DFT results

Task: estimate the HISS result for Cl on O's site in amorphous In-Ga-Zn oxide (In:Ga:Zn = 1:3:6) (at an O site originally bonded to Zn at 1.93 Å, Zn at 1.98 Å, Zn at 2.00 Å, Zn at 2.11 Å) (remark: a learned potential made the glass; not checked against measurements; one site in one model).
Answer: Fermi level, counted upwards from the conduction band minimum, at which the ion takes two electrons and parts into a neutral O vacancy and a distant ion (charge +1) 0.29 eV

Q: What does HSE give for the F dopant at the O site of amorphous In-Ga-O with cation ratio In:Ga = 1:5 (O site originally coordinated by three Ga at 1.91, 2.06 and 2.07 Å and one In at 2.33 Å) (remark: a learned potential made the glass; not checked against measurements; one site in one model)?
A: The Fermi level, counted upwards from the conduction band minimum, at which the ion takes two electrons and parts into a neutral O vacancy and a distant ion (charge +1) is 0.57 eV.

Task: estimate the HISS result for Cl on O's site in amorphous InGaZnO4 of low density (5.24 g/cm³) (at an O site originally bonded to Ga at 1.86 Å, Ga at 1.90 Å, Zn at 2.03 Å, Zn at 2.27 Å) (remark: a learned potential made the glass; not checked against measurements; one site in one model; it settled at another place or with other bonds; includes a lasting rearrangement of the glass).
Answer: Fermi level, counted upwards from the conduction band minimum, at which the ion takes two electrons and parts into a neutral O vacancy and a distant ion (charge +1) 0.26 eV

Task: estimate the HSE06 (relaxed in HSE06) result for the F_O defect in a-In-Ga-Zn-O with a cation ratio of In:Ga:Zn = 2:3:1 (at the oxygen site bound to gallium at 1.84 and 1.87 Å and to indium at 2.07 Å before defect formation) (remark: a learned potential made the glass; not checked against measurements; one site in one model; the glass itself moved as HSE06 relaxed it).
Answer: Fermi level, counted upwards from the conduction band minimum, at which the ion takes two electrons and parts into a neutral O vacancy and a distant ion (charge +1) 0.06 eV